{"formula": "transition state for diffusion of P into the stepped Rh(211) surface", "case": "1.4 P per nm², connecting the most stable surface site and the most stable site between 2.15 and 4.3 Å deep", "xc": "rev-vdW-DF2", "maximum host-atom displacement [Å]": 0.86, "host deformation energy [eV]": 3.18}
{"formula": "atomic S on the Mo/Si-terminated tetragonal MoSi2(110) surface", "case": "1.9 S/nm², most stable site", "xc": "rev-vdW-DF2", "maximum host-atom displacement [Å]": 0.16, "host deformation energy [eV]": 0.21}
{"formula": "subsurface interstitial H under the ferromagnetic Co(0001) surface", "case": "the most weakly bound atom of an adsorbed layer of 10.5 H atoms/nm² (5 per cell), with the others left on the surface, most stable site up to 2.15 Å deep", "xc": "rev-vdW-DF2", "maximum displacement d_max of any host atom in response to all H in the supercell [Å]": 0.08, "total strain energy of the substrate in the simulation cell, arising from all its H atoms [eV]": 0.12}
{"formula": "H absorbed interstitially just under the (10-11) surface of Ru", "case": "H adlayer at 15.1 at./nm² (10 at./cell), most weakly held atom buried at its energetically preferred site no more than 2.15 Å down, rest of the layer still on the surface", "xc": "rev-vdW-DF2", "maximum displacement d_max of any host atom in response to all H in the supercell [Å]": 0.12, "total strain energy of the substrate in the simulation cell, arising from all its H atoms [eV]": 0.39}
{"formula": "F absorbed interstitially just under the (111) surface of Mo", "case": "F adlayer at 5.8 at./nm² (3 at./cell), most weakly held atom buried at its energetically preferred site no more than 2.15 Å down, rest of the layer still on the surface", "xc": "rev-vdW-DF2", "maximum displacement d_max of any host atom in response to all F in the supercell [Å]": 1.22, "total strain energy of the substrate in the simulation cell, arising from all its F atoms [eV]": 3.57}
{"formula": "sulfur atom adsorbed on the (110) surface of tungsten", "case": "1.8 S/nm², most stable site", "xc": "rev-vdW-DF2", "maximum host-atom displacement [Å]": 0.07, "host deformation energy [eV]": 0.13}
{"formula": "activated complex for fluorine diffusion into the (110) face of CoSi2 terminated by cobalt and silicon", "case": "end states: most stable surface site and most stable subsurface site down to 2.15 Å, moving atom: the most weakly adsorbed of 4 F per cell (4.9 nm⁻²), others remain adsorbed", "xc": "rev-vdW-DF2", "maximum displacement d_max of any host atom in response to all F in the supercell [Å]": 0.71, "total strain energy of the substrate in the simulation cell, arising from all its F atoms [eV]": 3.12}
{"formula": "subsurface F_i in Al3Ti(110) (Al termination)", "case": "1.4 F atoms/nm², lowest-energy site within 2.15 Å below the surface", "xc": "rev-vdW-DF2", "maximum host-atom displacement [Å]": 1.06, "host deformation energy [eV]": 0.82}
{"formula": "activated complex for sulfur diffusion into the (0001) face of Ti5Si3 terminated by silicon and titanium", "case": "2.1 sulfur atoms nm⁻², on the path linking the energetically preferred shallow (≤ 2.15 Å) and deeper (2.15–4.3 Å) subsurface positions", "xc": "rev-vdW-DF2", "maximum host-atom displacement [Å]": 0.39, "host deformation energy [eV]": 1.45}
{"formula": "atomic O on the Ru/Si-terminated CsCl-type RuSi(110) surface", "case": "O adlayer at 9.6 at./nm² (7 at./cell), energetically preferred site of the most weakly held atom, rest of the layer still on the surface", "xc": "rev-vdW-DF2", "remark": "the layer reconstructs the surface, and other reconstructions may be lower; metastable, as a structure with another adatom moved lies lower", "maximum displacement d_max of any host atom in response to all O in the supercell [Å]": 1.36, "total strain energy of the substrate in the simulation cell, arising from all its O atoms [eV]": 6.06}
{"formula": "subsurface phosphorus occupying an interstitial position in Si-terminated tetragonal WSi2(112)", "case": "1.2 P atoms/nm², lowest-energy site within 2.15 Å below the surface", "xc": "rev-vdW-DF2", "remark": "a host atom moved far off its site; metastable, as a structure with a displaced host atom lies over 1 eV lower", "maximum host-atom displacement [Å]": 1.21, "host deformation energy [eV]": 4.88}